Formula & Symmetry & Case & Theory & Remark & Result \\
\hline
tetragonal Cl₄Cs₂I₂Te & I4/mmm, tetragonal & neutral vacancy on the Te sublattice (VTe), supercell size: 36 atoms & DFT-PBEsol & - & net magnetic moment of the simulation cell (spin only) 4 μ_B; largest on-site spin moment 0.707 μ_B \\
AlVO4 & F-43m & Ge substituting for Al, 25% Ge & DFT-PBEsol & - & net magnetic moment of the simulation cell (spin only) 1 μ_B; largest on-site spin moment 0.175 μ_B \\
rhombohedral Al₄Ga₂InN₇ & R3m, rhombohedral & neutral vacancy on the Al sublattice (VAl) (site 3 of 4), supercell size: 42 atoms & r²SCAN+D3(BJ)-ATM & doubtful: the moment doesn't fit the electron count, so bands are partly filled on this k-mesh & net magnetic moment of the simulation cell (spin only) 2.75 μ_B; largest on-site spin moment 0.582 μ_B \\
cubic Al₂RuTi & F4̄3m, cubic & neutral Ru on the Al site (RuAl) (next to 4 Al and 4 Ru), supercell size: 32 atoms & LDA+SOC & doubtful: the moment doesn't fit the electron count, so bands are partly filled on this k-mesh & net magnetic moment of the simulation cell (spin only) 3.368 μ_B; largest on-site spin moment 0.916 μ_B; largest orbital moment magnitude on any atom 0.130 μ_B \\
CaNiN & P42/mmc & Co substituting for Ni, 1 in 8 & r²SCAN+rVV10 & doubtful & net magnetic moment of the simulation cell (spin only) 0.997 μ_B \\
Ca6SnO8 & Fm-3m & P substituting for O (6-fold site), 1 in 16 & mTASK & - & net magnetic moment of the simulation cell (spin only) 1 μ_B; largest on-site spin moment 0.365 μ_B \\
tetragonal In₂N₄ScY & P4mm, tetragonal & Hg substituting for In (HgIn) (site 1 of 2), 1-in-8 replacement & r²SCAN+rVV10 & doubtful: the moment doesn't fit the electron count, so bands are partly filled on this k-mesh & net magnetic moment of the simulation cell (spin only) 0.834 μ_B; largest on-site spin moment 0.160 μ_B \\
triclinic O₂Si & P1̄, triclinic & Mg substituting for Si (MgSi) (site 2 of 2), 1-in-12 replacement & TASK & - & net magnetic moment of the simulation cell (spin only) 2.002 μ_B; largest on-site spin moment 0.467 μ_B \\
Li2BaMnV2O8 & P-3 & neutral O vacancy (4-fold site), 42-atom cell & DFT (LDA) & - & net magnetic moment of the simulation cell (spin only) 15 μ_B; largest on-site spin moment 4.287 μ_B \\
tetragonal MoO₅V & P4/n, tetragonal & Zr substituting for Mo (Zr_Mo), 1-in-4 replacement & hybrid DFT (HSE06) & - & net magnetic moment of the simulation cell (spin only) 2 μ_B; largest on-site spin moment 0.613 μ_B \\
triclinic C₄K₃N₄O₂Re & P1̄, triclinic & neutral N on the C site (NC) (site 1 of 2), supercell size: 28 atoms & r²SCAN+rVV10 & - & net magnetic moment of the simulation cell (spin only) 1 μ_B \\
MgV2O6 & C2/c & In substituting for Mg, 1 in 4 & PBEsol+U & - & net magnetic moment of the simulation cell (spin only) 1 μ_B; largest on-site spin moment 0.319 μ_B \\